First-principles data

1. bare Ru(0001) surface, ordered monolayer of the amine C12H27N (R-NH2 → RNH2*, R = dodecyl): r2SCAN+rVV10 on rev-vdW-DF2 geometries (remark: this kind of calculation missed its lab check) packing density with the lowest energy per molecule (out of 3.97, 4.54 and 5.29) 3.97 molecules/nm²
2. rearranged form of fluorinated β-Ga2O3(010), with terminal F and bridging F, after replacing 4.4 O per nm² by 2 F each, reaction O(surface) + 2 HF(g) → 2 F(surface) + H2O(g), lateral cell area of 1.37 nm²: r2SCAN+rVV10 (remark: not checked against measurements; a rebuilt layer, which a real surface needn't reach) mean reaction energy (from zero up to this coverage) -1.05 eV, mean reaction energy (from 2.9 per nm² up to this coverage) -0.87 eV